unsupported (001) nanosheet comprising 6 cationic layers of orthorhombic Pca21-HfO2, polar axis c, 1×2 cell, 2 OH⁻ on the positive face and 2 H⁺ on the negative face, co-doped with 1 Ta for Hf and 1 N for O per 52 Å² cell, dopants in the outermost cation layer at the negative face by r²SCAN+rVV10 (remark: not checked against measurements; sensitive to the arrangement of H) => change in E_vac(positive polar face) − E_vac(negative polar face) due to doping -1.15 eV
a free-standing (111) film of 6 cation layers cut from polar orthorhombic (Pca21) ZrO2, polar axis c, with 1 × (OH⁻ added on the positive face and H⁺ added on the negative face), doped with 2 N for O and 1 O vacancy per 46 Å² cell, dopants in the outermost cation layer at the polarization's negative face by r²SCAN on r²SCAN+rVV10 geometries (remark: not checked against measurements; includes a lasting rearrangement of the host; sensitive to the arrangement of H) => change in E_vac(positive polar face) − E_vac(negative polar face) due to doping -0.23 eV